First-principles data

optPBE-vdW run on Ti3Mo3Ge2Si [P-62m] finished: density of states within about 0.2 eV of the Fermi energy = 0.842 states/eV per atom
LDA run on Fe₂Ni₅ intermetallic [C2/m] finished: density of states within about 0.2 eV of the Fermi energy = 1.031 states/eV per atom, spin polarization near the Fermi level = -69.41 %, largest atomic spin magnetic moment = 2.735 Bohr magnetons